Calculated properties

With r2SCAN meta-GGA, we obtain for zinc-blende GaP (311) [F-43m] (remark: may be polar) an E_surf of 1.14 J m⁻². Measurements on GaP (F-43m) find a surface energy of 2 J/m² (single crystal, (111) face, indentation bend fracture).
With r2SCAN meta-GGA, we obtain for Ca1 O4 Y2 (311) [Fd-3m] an E_surf of 1.37 J m⁻².
With the bands' velocities (r2SCAN, with PBEsol's spin-orbit correction), we obtain for Ca1 P1 Pt1 [P-6m2] a Drude plasma frequency from r2SCAN, SOC-corrected where applicable of 5.51 eV.
With r2SCAN meta-GGA, we obtain for B1 Ga1 Nb4 [P4/mcc] a total magnetic moment per atom of 0.00 μ_B/atom.
With r2SCAN+rVV10, we obtain for Cd2 S1 Te1 (001) [P-4m2] an E_surf of 0.54 J m⁻².
Calculations on O6 Sn2 Ti1 [P4_2/mnm] (temperature: 300, mass of: Sn, mass: 178.5) with Boltzmann equation in r2SCAN, with Sn's mass set to 178.5 yield a r2SCAN Boltzmann-transport lattice thermal conductivity κ_lat at room temperature, averaged over x, y and z, with the mass of one element artificially changed of 17.51 W/(m·K), a maximum directional κL at room temperature from the r2SCAN phonon Boltzmann transport equation with one element's mass modified of 19.09 W/(m·K), a lowest directional κL at room temperature (r2SCAN, phonon BTE, mass of one element altered) of 16.72 W/(m·K), a κ_lat anisotropy ratio (max/min) at room temperature from the r2SCAN phonon BTE with mass substitution on a single element of 1.14, an orientationally averaged lattice thermal conductivity κl at room temperature with monoisotopic elements and mass substitution on one species (Peierls–Boltzmann equation, r2SCAN) of 18.08 W/(m·K) and a mean relative phonon linewidth at room temperature (BTE, r2SCAN, one element's mass changed) of 1.50 %.
With r2SCAN, from the optical spectrum, we obtain for PbPt2Te3 [P-3m1] an intraband plasma energy ħω_p of 3.56 eV.
Calculations on InSbTe3 [R3m] with strained cells' levels (r2SCAN, without spin-orbit coupling) yield a conduction-band deformation potential of 1.5 eV.